- 6-atom Nb cluster on clean Si(100), p(2×2) asymmetric-dimer reconstruction, lowest-energy flat-lying configuration: r2SCAN+rVV10 (remark: an atom lies within the surface; the program warned about an electronic state; the flat form isn't level) shortest Nb-Nb distance within the cluster 2.53 Å, shortest distance to a surface Si atom 2.47 Å, net Bader charge on the cluster 3.34 e, net Hirshfeld spin moment on the cluster 0.1 μB, adhesion energy against the free cluster frozen in this shape (positive if bound) 19.32 eV
- Nb cluster with 2 atoms on Co(0001), lowest-energy flat-lying configuration: RPBE shortest Nb-Nb distance within the cluster 3.07 Å, shortest distance to a surface Co atom 2.23 Å, net Bader charge on the cluster 1.20 e, net Hirshfeld spin moment on the cluster 1.2 μB, adhesion energy against the free cluster frozen in this shape (positive if bound) 8.64 eV
- supported cluster of 3 niobium atoms on bare β-Mo2N(001), lowest-energy flat-lying configuration: PBEsol shortest Nb-Nb distance within the cluster 2.51 Å, shortest distance to a surface N atom 2.00 Å, net Bader charge on the cluster 0.86 e, net Hirshfeld spin moment on the cluster 0.0 μB, adhesion energy against the free cluster frozen in this shape (positive if bound) 11.46 eV
- Nb_2 on O-terminated TiN(111), O filling every site of the next N layer, lowest-energy flat-lying configuration: r2SCAN+rVV10 (remark: an idealized termination) shortest Nb-Nb distance within the cluster 2.36 Å, shortest distance to a surface O atom 1.95 Å, net Bader charge on the cluster 2.10 e, net Hirshfeld spin moment on the cluster 0.7 μB, adhesion energy against the free cluster frozen in this shape (positive if bound) 5.34 eV